Computed values

Crystal, Space group, Method, Result
AgZn3GaS5, P1, hybrid DFT (HSE06), "least vertical distance from the electrons' band to the next, near its edge, in HSE06, up to 5 eV 0.97 eV"
Y2BiSe, R-3m, r2SCAN+rVV10, "spin polarisation of the current, negative for the minority spin 0.00 %; root-mean-square Fermi velocity 6.19 10⁵ m/s; lowest plasma frequency of any direction 3.65 eV; resistivity times mean free path 20.5 10⁻¹⁶ Ω m²; resistivity times mean free path, along the best axis 19.4 10⁻¹⁶ Ω m²; resistivity times mean free path, along the worst axis 23.0 10⁻¹⁶ Ω m²"